monoclinic Hf₃ZrS₈ (space group C2/m)
functional: PBE+D3(BJ)
volume per atom: 21.7 Å³ per atom

orthorhombic CdZnGeO₄ (space group Imma)
functional: HSE06@PBE
theoretical direct band gap: 2.237 eV

trigonal WMoS₃Te (space group P3m1), biaxially strained by +1.5% in the (0001) plane
functional: PBE+D3(BJ)
volume per atom: 19.3 Å³ per atom

trigonal Ge₅C (space group P3m1)
functional: DFT-PBEsol
density of states within about 0.2 eV of the Fermi energy: 0.095 states/eV per atom

orthorhombic HfNb₃N₄ (space group Imm2)
functional: DFT-PBE
volume per atom: 10.9 Å³ per atom

cubic BaCaTi₂O₆ (space group Fm3̄m)
functional: vdW-DF-cx
CBM effective mass: 0.55 mₑ

SiO2 (space group Ima2), +0.8% biaxial strain in the (001) plane
functional: WC
CBM effective mass: 0.61 mₑ
measured: SiO2 (amorphous): electron mass 0.5 m_e (film, tunnelling effective mass, thermally grown thin oxide, Fowler-Nordheim tunnelling)

tetragonal Cd₅S₄Se (space group I4̄m2)
functional: DFT-PBEsol
volume per atom: 25.5 Å³ per atom

ZrSnSe₄, free-standing 2D crystal, isotropic in-plane strain of -0.75%
functional: DFT-HSE06
E_vac − E_CBM: 6.03 eV

cubic HfCu (space group Pm3̄m)
functional: DFT-PBE
remark: doubtful: it includes the strain energy of another functional's geometry
energy relative to the Cm phase: 40.83 meV/atom

hexagonal CoCu (space group P6̄m2), biaxially strained by -2.4% in the (112̄0) plane
functional: SevenNet-l3i5 (machine-learned potential)
volume per atom: 11.2 Å³ per atom

Ta3Nb3Ge2 (space group R32), -1.5% uniaxial strain along [0001]
functional: DFT-PBE
density of states within about 0.2 eV of the Fermi energy: 1.194 states/eV per atom

tetragonal SrCaGaNbO₆ (space group I4̄)
functional: HSE06@PBE
theoretical electronic band gap: 5.57 eV

SnSi7C8 (space group Cm)
functional: DFT-PBEsol
volume per atom: 11.0 Å³ per atom

Li2CoMn3O8 (space group R3m), +1% biaxial strain in the (0001) plane
functional: rSCAN
total magnetic moment per atom: 0.43 μ_B/atom

trigonal TiPtSe₂Te₂ (space group P3m1), biaxially strained by +1.5% in the (0001) plane
functional: DFT (LDA)
theoretical electronic band gap: 0.00 eV